First-principles data

GeO6Ti2 (C222)
functional: MACE-MPA-0 (machine-learned potential)
remark: without LO-TO splitting
highest zone-center phonon: 925 cm⁻¹

NiSi2 (Fm-3m), -2.25% uniaxial strain along [110], other dimensions held
functional: MACE-MPA-0 (machine-learned potential)
remark: without LO-TO splitting
highest zone-center phonon: 292 cm⁻¹